## O interstitial in amorphous Ga-Zn-O (Ga:Zn = 1:5), charge -1, with O bonded to Zn at 1.91 Å, Ga at 1.95 Å, Zn at 2.03 Å, Zn at 2.46 Å
DFT-r2SCAN results
remark: a learned potential made the glass; a lower form of another sort isn't counted
Bader charge of that O: -1.13 e

## amorphous InGaZnO4 containing an O_i defect, charge -1, with O bonded to Ga at 2.08 Å, Zn at 2.11 Å, In at 2.17 Å, In at 2.49 Å
DFT-r2SCAN results
remark: a learned potential made the glass
Bader charge of that O: -1.03 e

## oxygen interstitial defect in amorphous In-Ga-Zn oxide of metal composition In:Ga:Zn = 5:1:6, charge -1, with O bonded to Zn at 2.14 Å, In at 2.16 Å, In at 2.17 Å
DFT-r2SCAN results
remark: a learned potential made the glass
Bader charge of that O: -0.96 e

## oxygen interstitial defect in amorphous In-Ga-Zn oxide of metal composition In:Ga:Zn = 1:2:1, charge -1, with O bonded to Ga at 1.84 Å, Ga at 1.90 Å, In at 2.18 Å
DFT-r2SCAN results
remark: a learned potential made the glass
Bader charge of that O: -1.19 e

## O interstitial in amorphous In-Ga-O (In:Ga = 1:1), charge -1, with O bonded to Ga at 2.03 Å, In at 2.15 Å, Ga at 2.15 Å
DFT-r2SCAN results
remark: a learned potential made the glass
Bader charge of that O: -1.00 e

## interstitial O in amorphous In-Zn oxide (In:Zn = 1:3), charge -1, with O bonded to Zn at 1.98 Å, Zn at 1.99 Å, Zn at 2.03 Å, In at 2.37 Å
DFT-r2SCAN results
remark: a learned potential made the glass
Bader charge of that O: -1.22 e

## oxygen interstitial defect in amorphous In-Ga-Zn oxide of metal composition In:Ga:Zn = 2:3:1, charge -1, with O bonded to Zn at 1.98 Å, In at 2.21 Å, In at 2.33 Å, In at 2.50 Å
DFT-r2SCAN results
remark: a learned potential made the glass
Bader charge of that O: -1.00 e

## interstitial O in amorphous In-Zn oxide (In:Zn = 5:1), charge -1, with O bonded to In at 2.10 Å, In at 2.17 Å, In at 2.29 Å
DFT-r2SCAN results
remark: a learned potential made the glass; a lower form of another sort isn't counted
Bader charge of that O: -0.87 e

## interstitial O in amorphous In-Ga-Zn oxide (In:Ga:Zn = 1:3:6), charge -1, with O bonded to Ga at 1.80 Å, Zn at 1.95 Å, Zn at 1.97 Å
DFT-r2SCAN results
remark: a learned potential made the glass; a lower form of another sort isn't counted
Bader charge of that O: -1.05 e

## oxygen interstitial defect in amorphous In-Ga-Zn oxide of metal composition In:Ga:Zn = 3:1:1, charge -1, with O bonded to Ga at 1.96 Å, Zn at 2.01 Å, In at 2.34 Å, In at 2.36 Å
DFT-r2SCAN results
remark: a learned potential made the glass
Bader charge of that O: -1.01 e

## O interstitial in amorphous Ga-Zn-O (Ga:Zn = 2:1), charge -1, with O bonded to Ga at 1.85 Å, Ga at 1.98 Å, Ga at 2.10 Å
DFT-r2SCAN results
remark: a learned potential made the glass
Bader charge of that O: -1.18 e

## interstitial O in amorphous In-Ga oxide (In:Ga = 1:5), charge -1, with O bonded to Ga at 1.90 Å, In at 2.12 Å
DFT-r2SCAN results
remark: a learned potential made the glass; a lower form of another sort isn't counted
Bader charge of that O: -0.87 e

## oxygen interstitial defect in amorphous In-Ga-Zn oxide of metal composition In:Ga:Zn = 1:4:1, charge -1, with O bonded to Ga at 2.02 Å, In at 2.10 Å, In at 2.20 Å
DFT-r2SCAN results
remark: a learned potential made the glass
Bader charge of that O: -0.92 e

## oxygen interstitial defect in amorphous In-Ga-Zn oxide of metal composition In:Ga:Zn = 3:2:1, charge -1, with O bonded to In at 2.14 Å, In at 2.15 Å, Ga at 2.15 Å
DFT-r2SCAN results
remark: a learned potential made the glass
Bader charge of that O: -1.00 e

## interstitial O in amorphous In-Ga oxide (In:Ga = 1:2), charge -1, with O bonded to Ga at 1.89 Å, Ga at 2.18 Å, In at 2.21 Å, In at 2.22 Å
DFT-r2SCAN results
remark: a learned potential made the glass; a lower form of another sort isn't counted; the holes would rather be in the valence band
Bader charge of that O: -1.16 e

## O interstitial in amorphous In-Zn-O (In:Zn = 2:1), charge -1, with O bonded to Zn at 1.95 Å, Zn at 2.01 Å, In at 2.21 Å, In at 2.35 Å
DFT-r2SCAN results
remark: a learned potential made the glass
Bader charge of that O: -1.15 e

## O interstitial in amorphous Ga-Zn-O (Ga:Zn = 5:1), charge -1, with O bonded to Ga at 1.96 Å, Ga at 1.97 Å, Ga at 2.15 Å
DFT-r2SCAN results
remark: a learned potential made the glass; a lower form of another sort isn't counted
Bader charge of that O: -0.94 e

## amorphous Ga2O3 containing an O_i defect, charge -1, with O bonded to Ga at 1.94 Å, Ga at 2.04 Å
DFT-r2SCAN results
remark: a learned potential made the glass
Bader charge of that O: -0.91 e

## oxygen interstitial defect in amorphous In-Ga-Zn oxide of metal composition In:Ga:Zn = 5:1:3, charge -1, with O bonded to Zn at 1.94 Å, Zn at 1.95 Å, Zn at 2.11 Å, Zn at 2.12 Å
DFT-r2SCAN results
remark: a learned potential made the glass
Bader charge of that O: -1.21 e

## oxygen interstitial defect in amorphous In-Ga-Zn oxide of metal composition In:Ga:Zn = 10:1:1, charge -1, with O bonded to In at 2.23 Å, In at 2.26 Å, In at 2.26 Å
DFT-r2SCAN results
remark: a learned potential made the glass
Bader charge of that O: -0.89 e

## oxygen interstitial defect in amorphous In-Ga-Zn oxide of metal composition In:Ga:Zn = 1:3:2, charge -1, with O bonded to Zn at 1.97 Å, Ga at 1.99 Å, In at 2.14 Å
DFT-r2SCAN results
remark: a learned potential made the glass
Bader charge of that O: -0.96 e